DFT results

| Compound | Symmetry | Case | Method | Result |
|---|---|---|---|---|
| Ti2TaSi2 | P4/mbm | (211) surface | r2SCAN | adsorption energy of whole H2O in r2SCAN -1.29 eV |
| CaHf4N5 | I4/m | - | r2SCAN | density 11.47 g/cm³; energy above competing phases 44 meV/atom; cohesive energy 6.99 eV/atom; states at Fermi level 0.23 per eV per atom |
| tetragonal He1 W54 | P-4m2 | ISPIN = 1 | r2SCAN | formation energy 0.12 eV/atom |
| tetragonal lead lanthanum telluride (PbLa5Te4) | I4/m | (001) facet | r2SCAN+rVV10 | work function 2.92 eV |